DFT results

1. CH3CH2SH on clean Cu(110), coverage 0.93 per nm², intact: rev-vdW-DF2 shortest bond from adsorbate S to surface Cu 2.27 Å